Calculations on amorphous C93H7 at 2.508 g/cm³ with r2SCAN+rVV10 (remark: a learned potential made the glass) yield a pressure P of 1.2 GPa.